Relaxed structures from a DFT study of a Ga vacancy near the interface of pseudomorphic Al0.25Ga0.75N on GaN(0001)

They can include metastable forms and reference structures, such as a clean host or a free molecule. Learned potentials proposed many of the starting structures, and made any amorphous part.

A periodic cell (Al40Ga279N320, net moment 3 μB), relaxed in HSE06:
639
Lattice="12.7344 11.0283 0 -12.7344 11.0283 0 0 0 25.7721" pbc="T T T"
N -0.001 1.84 0.712
N -4.778 4.594 0.711
N -1.591 4.593 0.71
N 1.589 4.592 0.709
N 4.776 4.593 0.71
N -6.368 7.352 0.667
N -3.185 7.354 0.71
N -0.002 7.352 0.665
N 3.183 7.354 0.709
N 6.367 7.352 0.665
N -11.142 10.108 0.712
N -7.962 10.108 0.712
N -4.775 10.109 0.711
N -1.596 10.108 0.709
N 1.593 10.108 0.71
N 4.773 10.108 0.709
N 7.961 10.108 0.71
N 11.14 10.108 0.712
N -9.552 12.866 0.667
N -6.369 12.868 0.711
N -3.186 12.867 0.665
N -0.001 12.87 0.709
N 3.183 12.867 0.665
N 6.368 12.87 0.709
N 9.55 12.866 0.667
N -4.779 15.623 0.711
N -1.592 15.623 0.711
N 1.589 15.623 0.71
N 4.777 15.623 0.711
N -3.185 18.383 0.712
N -0.001 18.38 0.668
N 3.182 18.383 0.712
Ga -3.185 3.67 1.334
Ga -0.001 3.675 1.347
Ga 3.183 3.67 1.334
Ga -4.781 6.436 1.335
Ga -1.589 6.435 1.332
Ga 1.586 6.434 1.329
Ga 4.78 6.435 1.331
Ga -9.552 9.19 1.348
Ga -6.369 9.185 1.335
Ga -3.186 9.19 1.345
Ga -0.002 9.184 1.329
Ga 3.184 9.19 1.342
Ga 6.368 9.184 1.331
Ga 9.55 9.19 1.348
Ga -11.139 11.95 1.335
Ga -7.965 11.95 1.335
Ga 11.137 11.95 1.335
Ga -4.772 11.95 1.334
Ga -1.599 11.951 1.329
Ga 1.595 11.951 1.329
Ga 4.771 11.951 1.329
Ga 7.963 11.95 1.334
Ga -6.368 14.704 1.347
Ga -3.185 14.699 1.334
Ga -0.001 14.706 1.345
Ga 3.183 14.701 1.332
Ga 6.367 14.705 1.347
Ga -4.781 17.464 1.335
Ga -1.588 17.465 1.335
Ga 1.586 17.464 1.335
Ga 4.779 17.465 1.335
Ga -0.001 20.213 1.335
N -3.185 3.674 3.292
N -0.001 3.675 3.3
N 3.183 3.673 3.292
N -4.778 6.435 3.293
N -1.593 6.433 3.289
N 1.589 6.431 3.285
N 4.778 6.433 3.289
N -9.552 9.19 3.301
N -6.369 9.188 3.292
N -3.187 9.19 3.297
N -0.002 9.188 3.29
N 3.184 9.19 3.298
N 6.368 9.187 3.289
N 9.55 9.19 3.3
N -11.142 11.948 3.292
N -7.962 11.948 3.292
N -4.775 11.948 3.292
N 1.593 11.95 3.29
N 7.96 11.948 3.292
N 11.14 11.948 3.292
N -1.598 11.95 3.286
N 4.775 11.95 3.285
N -6.368 14.704 3.3
N -3.185 14.703 3.292
N -0.001 14.707 3.297
N 3.183 14.705 3.289
N 6.367 14.705 3.3
N -4.779 17.463 3.293
N -1.592 17.463 3.293
N 1.589 17.462 3.293
N 4.777 17.463 3.293
N -0.001 20.216 3.293
Ga -0.001 1.836 3.929
Ga -4.775 4.596 3.929
Ga -1.594 4.595 3.929
Ga 1.592 4.593 3.928
Ga 4.773 4.595 3.929
Ga -0.001 7.347 3.923
Ga 3.183 7.346 3.919
Ga -6.368 7.352 3.933
Ga -3.184 7.352 3.93
Ga 6.366 7.353 3.933
Ga -11.145 10.109 3.93
Ga -7.96 10.109 3.929
Ga -4.778 10.11 3.929
Ga -1.597 10.113 3.919
Ga 1.59 10.11 3.912
Ga 4.78 10.113 3.919
Ga 7.958 10.11 3.929
Ga 11.143 10.109 3.929
Ga -9.552 12.865 3.932
Ga -6.369 12.865 3.929
Ga -3.187 12.868 3.931
Ga -0.006 12.868 3.92
Ga 3.187 12.869 3.923
Ga 6.368 12.867 3.928
Ga 9.55 12.866 3.932
Ga -4.776 15.625 3.929
Ga -1.595 15.625 3.929
Ga 1.592 15.624 3.93
Ga 4.774 15.625 3.929
Ga -3.185 18.38 3.929
Ga -0.001 18.38 3.933
Ga 3.183 18.379 3.93
N -0.001 1.837 5.886
N -4.774 4.597 5.886
N -1.592 4.596 5.886
N 1.591 4.593 5.886
N 4.773 4.595 5.886
N 0.002 7.348 5.876
N 3.18 7.347 5.874
N -6.367 7.352 5.888
N -3.181 7.354 5.888
N 6.363 7.354 5.889
N -11.144 10.108 5.886
N -7.96 10.109 5.886
N -4.776 10.11 5.886
N -1.595 10.115 5.875
N 1.591 10.11 5.884
N 4.778 10.115 5.874
N 7.957 10.11 5.886
N 11.142 10.109 5.886
N -9.552 12.865 5.888
N -6.369 12.866 5.886
N -3.187 12.868 5.888
N -0.007 12.866 5.875
N 3.188 12.867 5.876
N 6.368 12.867 5.886
N 9.551 12.866 5.888
N -4.778 15.625 5.886
N -1.594 15.623 5.886
N 1.591 15.62 5.888
N 4.775 15.623 5.886
N -3.186 18.38 5.886
N -0.001 18.379 5.888
N 3.182 18.379 5.887
Ga -3.184 3.677 6.523
Ga -0.001 3.674 6.523
Ga 3.183 3.675 6.523
Ga -4.774 6.435 6.524
Ga -1.59 6.433 6.524
Ga 1.591 6.431 6.519
Ga 4.771 6.433 6.524
Ga -9.552 9.189 6.523
Ga -6.368 9.191 6.523
Ga -3.183 9.193 6.524
Ga 0.002 9.193 6.487
Ga 3.18 9.192 6.485
Ga 6.365 9.193 6.524
Ga 9.55 9.19 6.522
Ga -11.144 11.946 6.523
Ga -7.96 11.946 6.523
Ga -4.778 11.947 6.523
Ga -1.594 11.949 6.52
Ga 1.59 11.944 6.487
Ga 4.777 11.949 6.519
Ga 7.959 11.947 6.523
Ga 11.142 11.946 6.523
Ga -6.369 14.704 6.522
Ga -3.186 14.707 6.523
Ga -0.003 14.702 6.524
Ga 3.184 14.703 6.524
Ga 6.368 14.706 6.523
Ga -4.778 17.463 6.524
Ga -1.594 17.461 6.523
Ga 1.591 17.459 6.524
Ga 4.775 17.461 6.523
Ga -0.001 20.218 6.523
N -0.194 9.079 8.407
N 3.378 9.078 8.408
N 1.59 12.171 8.407
N -3.186 3.674 8.479
N -0.002 3.671 8.481
N 3.183 3.672 8.479
N -4.774 6.435 8.479
N -1.595 6.423 8.48
N 1.591 6.421 8.477
N 4.776 6.423 8.48
N -9.553 9.189 8.481
N -6.371 9.191 8.478
N -3.194 9.194 8.482
N 6.376 9.194 8.48
N 9.553 9.191 8.48
N -11.144 11.945 8.479
N -7.961 11.945 8.479
N -4.78 11.948 8.479
N 7.961 11.948 8.479
N 11.143 11.945 8.479
N -1.603 11.954 8.478
N 4.785 11.954 8.477
N -6.368 14.702 8.481
N -3.188 14.709 8.479
N -0.009 14.712 8.483
N 3.19 14.713 8.48
N 6.37 14.708 8.481
N -4.779 17.463 8.479
N -1.595 17.465 8.479
N 1.591 17.46 8.48
N 4.776 17.465 8.479
N 0 20.218 8.479
Ga -0.001 1.833 9.118
Ga -4.772 4.599 9.118
Ga -1.596 4.587 9.12
Ga 1.592 4.582 9.12
Ga 4.775 4.587 9.12
Ga 0.01 7.315 9.143
Ga 3.171 7.312 9.145
Ga -6.366 7.354 9.115
Ga -3.182 7.353 9.118
Ga 6.363 7.354 9.115
Ga -11.145 10.108 9.117
Ga -7.962 10.109 9.117
Ga -4.786 10.112 9.12
Ga -1.618 10.139 9.146
Ga 4.803 10.139 9.145
Ga 7.965 10.112 9.12
Ga 11.145 10.109 9.117
Ga -9.552 12.862 9.115
Ga -6.371 12.864 9.118
Ga -3.196 12.873 9.117
Ga -0.04 12.875 9.146
Ga 3.221 12.876 9.143
Ga 6.377 12.872 9.12
Ga 9.552 12.865 9.115
Ga -4.779 15.627 9.118
Ga -1.601 15.631 9.12
Ga 1.592 15.622 9.118
Ga 4.78 15.632 9.12
Ga -3.187 18.381 9.117
Ga -0.001 18.38 9.114
Ga 3.182 18.379 9.117
N -0.001 1.834 11.074
N -4.773 4.597 11.074
N -1.596 4.594 11.075
N 1.593 4.594 11.076
N 4.772 4.594 11.075
N -3.185 7.35 11.075
N -0.002 7.343 11.078
N 3.183 7.34 11.082
N -6.368 7.353 11.069
N 6.365 7.353 11.069
N -11.146 10.11 11.074
N -7.959 10.11 11.074
N -4.782 10.111 11.075
N -1.6 10.115 11.083
N 4.785 10.115 11.082
N 7.958 10.111 11.075
N 11.145 10.11 11.074
N -9.552 12.865 11.069
N -6.369 12.863 11.074
N -3.187 12.868 11.07
N -0.01 12.87 11.083
N 3.19 12.873 11.077
N 6.368 12.865 11.075
N 9.55 12.866 11.069
N -4.776 15.625 11.074
N -1.597 15.627 11.075
N 1.593 15.625 11.075
N 4.774 15.627 11.075
N -3.186 18.379 11.074
N -0.001 18.38 11.069
N 3.183 18.378 11.074
N 1.587 10.112 11.166
Ga -3.185 3.673 11.714
Ga -0.001 3.675 11.703
Ga 3.183 3.672 11.715
Ga -4.778 6.435 11.713
Ga -1.593 6.433 11.718
Ga 1.588 6.433 11.724
Ga 4.778 6.433 11.717
Ga -9.553 9.19 11.701
Ga -6.37 9.188 11.714
Ga -3.188 9.189 11.706
Ga 0.015 9.198 11.688
Ga 3.164 9.201 11.675
Ga 6.368 9.187 11.717
Ga 9.551 9.191 11.703
Ga -11.142 11.947 11.713
Ga -7.963 11.948 11.713
Ga -4.776 11.949 11.715
Ga -1.597 11.95 11.725
Ga 1.592 11.93 11.688
Ga 4.774 11.95 11.724
Ga 7.961 11.948 11.715
Ga 11.14 11.948 11.713
Ga -6.368 14.703 11.703
Ga -3.186 14.704 11.715
Ga -0.002 14.708 11.706
Ga 3.183 14.705 11.717
Ga 6.367 14.706 11.703
Ga -4.779 17.463 11.713
Ga -1.592 17.464 11.714
Ga 1.589 17.463 11.713
Ga 4.777 17.464 11.714
Ga -0.001 20.216 11.713
N -9.552 9.19 13.649
N 3.192 9.185 13.648
N -3.185 3.64 13.674
N 3.182 3.64 13.674
N -0.001 3.675 13.651
N -1.566 6.447 13.676
N 1.56 6.448 13.68
N 4.807 6.448 13.676
N -4.807 6.451 13.674
N -0.011 9.15 13.674
N -6.37 9.156 13.674
N -3.189 9.19 13.652
N 6.37 9.155 13.676
N 9.551 9.191 13.65
N -11.114 11.964 13.673
N -7.991 11.964 13.674
N -4.747 11.965 13.675
N -1.625 11.966 13.68
N 1.621 11.976 13.674
N 4.746 11.966 13.68
N 7.988 11.965 13.674
N 11.111 11.964 13.674
N -6.368 14.703 13.65
N -3.186 14.67 13.674
N -0.003 14.708 13.652
N 3.184 14.674 13.676
N 6.367 14.705 13.651
N -4.806 17.479 13.674
N -1.563 17.48 13.674
N 1.56 17.48 13.673
N 4.805 17.48 13.674
N -0.001 20.184 13.673
Ga -0.001 1.839 14.291
Ga -4.778 4.595 14.291
Ga -1.592 4.593 14.292
Ga 1.589 4.593 14.293
Ga 4.776 4.593 14.291
Al -6.368 7.353 14.277
Ga -3.185 7.354 14.292
Al -0.003 7.354 14.276
Ga 3.184 7.357 14.289
Al 6.366 7.352 14.277
Ga -11.142 10.108 14.29
Ga -7.962 10.108 14.291
Ga -4.776 10.109 14.292
Ga -1.593 10.105 14.289
Ga 1.592 10.109 14.262
Ga 4.771 10.106 14.289
Ga 7.96 10.108 14.291
Ga 11.14 10.108 14.29
Al -9.552 12.866 14.277
Ga -6.369 12.868 14.291
Al -3.185 12.867 14.279
Ga 0.002 12.869 14.289
Al 3.179 12.868 14.276
Ga 6.367 12.869 14.293
Al 9.55 12.866 14.277
Ga -4.779 15.623 14.291
Ga -1.592 15.624 14.291
Ga 1.589 15.624 14.291
Ga 4.776 15.624 14.291
Ga -3.185 18.383 14.291
Al -0.001 18.381 14.276
Ga 3.182 18.383 14.29
N -0.001 1.872 16.247
N -4.807 4.578 16.247
N -1.563 4.577 16.248
N 1.56 4.576 16.248
N 4.804 4.577 16.247
N -6.368 7.352 16.172
N -3.185 7.387 16.248
N -0.002 7.35 16.172
N 3.183 7.386 16.247
N 6.366 7.352 16.172
N -11.114 10.092 16.247
N -7.991 10.092 16.247
N -4.747 10.092 16.248
N -1.625 10.092 16.247
N 1.621 10.092 16.235
N 4.745 10.092 16.247
N 7.989 10.092 16.248
N 11.111 10.092 16.247
N -9.552 12.866 16.172
N -6.369 12.901 16.247
N -3.186 12.867 16.173
N -0.002 12.903 16.247
N 3.184 12.868 16.172
N 6.367 12.902 16.248
N 9.55 12.866 16.172
N -4.807 15.606 16.247
N -1.563 15.607 16.248
N 1.56 15.607 16.248
N 4.805 15.607 16.248
N -3.185 18.416 16.247
N -0.001 18.381 16.171
N 3.182 18.416 16.247
Al -0.001 3.676 16.846
Ga -1.586 6.437 16.85
Ga 1.583 6.437 16.848
Ga 4.781 6.438 16.849
Al -9.552 9.19 16.846
Al -3.184 9.191 16.846
Ga 0.001 9.184 16.842
Al 3.18 9.192 16.839
Ga 6.365 9.182 16.849
Al 9.55 9.19 16.846
Ga 1.598 11.948 16.842
Ga -11.137 11.951 16.85
Ga -7.968 11.951 16.85
Ga -1.6 11.951 16.848
Ga 4.767 11.952 16.848
Ga 11.134 11.951 16.85
Al -6.369 14.704 16.846
Al -0.001 14.704 16.846
Ga 3.182 14.696 16.849
Al 6.366 14.705 16.846
Ga -4.784 17.466 16.85
Ga -1.586 17.466 16.85
Ga 1.583 17.466 16.85
Ga 4.781 17.466 16.85
Ga -0.001 20.21 16.85
Ga -3.185 3.668 16.85
Ga 3.182 3.667 16.85
Ga -4.784 6.438 16.85
Ga -6.369 9.182 16.85
Ga -4.77 11.952 16.851
Ga 7.965 11.951 16.85
Ga -3.185 14.697 16.85
N -0.001 3.676 18.739
N -9.552 9.19 18.738
N -3.185 9.19 18.738
N 3.182 9.191 18.735
N 9.55 9.19 18.738
N -6.368 14.704 18.738
N -0.001 14.705 18.738
N 6.366 14.705 18.739
N -3.185 3.639 18.807
N 3.183 3.638 18.807
N -4.809 6.452 18.807
N -1.561 6.452 18.807
N 1.558 6.451 18.806
N 4.807 6.452 18.807
N -6.369 9.153 18.807
N -0.001 9.153 18.803
N 6.366 9.153 18.807
N -11.111 11.966 18.807
N -7.993 11.966 18.807
N -4.745 11.966 18.808
N -1.626 11.966 18.806
N 1.623 11.966 18.803
N 4.742 11.966 18.806
N 7.99 11.966 18.808
N 11.109 11.966 18.807
N -3.185 14.667 18.808
N 3.182 14.668 18.807
N -4.809 17.48 18.807
N -1.56 17.481 18.807
N 1.558 17.481 18.807
N 4.806 17.481 18.807
N -0.001 20.181 18.807
Ga -0.001 1.846 19.411
Ga -4.783 4.591 19.41
Ga -1.586 4.591 19.41
Ga 1.584 4.591 19.41
Ga 4.781 4.591 19.41
Al -6.369 7.352 19.41
Ga -3.185 7.36 19.41
Al -0.001 7.353 19.407
Ga 3.182 7.361 19.408
Al 6.366 7.352 19.409
Ga -11.137 10.105 19.411
Ga -7.967 10.105 19.411
Ga -4.77 10.105 19.41
Ga -1.599 10.105 19.408
Ga 1.597 10.106 19.407
Ga 4.767 10.105 19.408
Ga 7.964 10.105 19.41
Ga 11.135 10.105 19.411
Al -9.552 12.866 19.41
Ga -6.369 12.874 19.41
Al -3.185 12.866 19.409
Ga -0.001 12.874 19.408
Al 3.182 12.866 19.407
Ga 6.366 12.874 19.41
Al 9.55 12.866 19.41
Ga -4.783 15.62 19.41
Ga -1.586 15.62 19.41
Ga 1.584 15.62 19.41
Ga 4.781 15.62 19.41
Ga -3.185 18.388 19.41
Al -0.001 18.381 19.41
Ga 3.182 18.388 19.41
N -6.369 7.352 21.299
N -0.001 7.352 21.298
N 6.366 7.352 21.299
N -9.552 12.866 21.299
N -3.185 12.867 21.299
N 3.182 12.867 21.298
N 9.55 12.866 21.299
N -0.001 18.381 21.299
N -0.001 1.875 21.369
N -4.809 4.577 21.369
N -1.561 4.576 21.369
N 1.558 4.576 21.368
N 4.806 4.576 21.369
N -3.185 7.389 21.368
N 3.182 7.39 21.367
N -11.112 10.091 21.369
N -7.993 10.091 21.369
N -4.745 10.091 21.369
N -1.625 10.091 21.367
N 1.623 10.091 21.366
N 4.742 10.091 21.367
N 7.99 10.091 21.369
N 11.109 10.091 21.369
N -6.369 12.904 21.369
N -0.001 12.904 21.367
N 6.366 12.904 21.368
N -4.809 15.605 21.369
N -1.561 15.605 21.369
N 1.558 15.605 21.368
N 4.807 15.605 21.369
N -3.185 18.418 21.369
N 3.182 18.418 21.369
Ga -3.185 3.667 21.971
Al -0.001 3.676 21.972
Ga 3.182 3.667 21.971
Ga -4.784 6.438 21.971
Ga -1.585 6.438 21.97
Ga 1.583 6.438 21.969
Ga 4.782 6.438 21.97
Al -9.552 9.19 21.973
Ga -6.369 9.182 21.971
Al -3.185 9.19 21.971
Ga -0.001 9.182 21.969
Al 3.182 9.19 21.97
Ga 6.366 9.182 21.97
Al 9.55 9.19 21.972
Ga -11.136 11.951 21.972
Ga -7.968 11.951 21.971
Ga -4.769 11.952 21.971
Ga -1.6 11.952 21.969
Ga 1.598 11.952 21.969
Ga 4.767 11.952 21.969
Ga 7.965 11.952 21.971
Ga 11.134 11.951 21.971
Al -6.368 14.704 21.972
Ga -3.185 14.696 21.971
Al -0.001 14.704 21.971
Ga 3.182 14.696 21.97
Al 6.366 14.705 21.972
Ga -4.784 17.466 21.971
Ga -1.585 17.466 21.971
Ga 1.583 17.466 21.971
Ga 4.782 17.466 21.971
Ga -0.001 20.21 21.972
N -3.185 3.636 23.928
N 3.183 3.636 23.928
N -0.001 3.676 23.866
N -4.811 6.453 23.928
N -1.559 6.453 23.927
N 1.556 6.453 23.927
N 4.809 6.453 23.927
N -9.552 9.19 23.867
N -6.369 9.151 23.928
N -3.185 9.19 23.865
N -0.001 9.151 23.927
N 3.183 9.19 23.864
N 6.366 9.151 23.927
N 9.55 9.19 23.866
N -11.109 11.967 23.929
N -7.994 11.967 23.929
N -4.743 11.967 23.928
N -1.628 11.967 23.927
N 1.625 11.967 23.927
N 4.74 11.967 23.927
N 7.993 11.967 23.928
N 11.107 11.967 23.929
N -6.368 14.704 23.866
N -3.185 14.665 23.928
N -0.001 14.705 23.865
N 3.183 14.665 23.927
N 6.366 14.705 23.866
N -4.81 17.481 23.928
N -1.559 17.482 23.928
N 1.556 17.482 23.928
N 4.808 17.482 23.928
N -0.001 20.179 23.929
Ga -0.001 1.843 24.53
Ga -4.781 4.593 24.53
Ga -1.589 4.592 24.529
Ga 1.586 4.592 24.528
Ga 4.779 4.592 24.529
Al -6.368 7.352 24.539
Ga -3.185 7.357 24.528
Al -0.001 7.352 24.537
Ga 3.183 7.357 24.527
Al 6.366 7.352 24.538
Ga -11.139 10.107 24.53
Ga -7.965 10.107 24.53
Ga -4.773 10.107 24.529
Ga -1.598 10.107 24.527
Ga 1.595 10.107 24.527
Ga 4.77 10.107 24.527
Ga 7.963 10.107 24.529
Ga 11.137 10.107 24.53
Al -9.552 12.866 24.539
Ga -6.369 12.871 24.53
Al -3.185 12.867 24.537
Ga -0.001 12.872 24.527
Al 3.183 12.867 24.537
Ga 6.367 12.872 24.528
Al 9.55 12.866 24.539
Ga -4.781 15.621 24.53
Ga -1.589 15.621 24.529
Ga 1.586 15.621 24.528
Ga 4.779 15.621 24.529
Ga -3.185 18.386 24.53
Al -0.001 18.381 24.54
Ga 3.182 18.386 24.53
